Computed values

CuInP2S6-type monolayer CuInP2S6, at +2% biaxial strain, uniform polarization reversal at fixed lattice, starting with the dipole pointing up, s is the path length over all atoms
functional: r²SCAN+rVV10
remark: not checked against measurements
energy relative to the start at s = 0.36 Å: 46.7 meV per 10-atom cell
energy relative to the start at s = 0.65 Å: 124.1 meV per 10-atom cell
energy relative to the start at s = 1.05 Å: 217.0 meV per 10-atom cell
energy relative to the start at s = 1.49 Å: 277.0 meV per 10-atom cell
energy relative to the start at s = 1.74 Å: 272.2 meV per 10-atom cell
energy relative to the start at s = 2.01 Å: 247.9 meV per 10-atom cell